Computed values

ZrPt (space group Cmcm) / HSE06 / computed band gap 0.00 eV [lab value: band gap 0 eV (a metal, no gap)]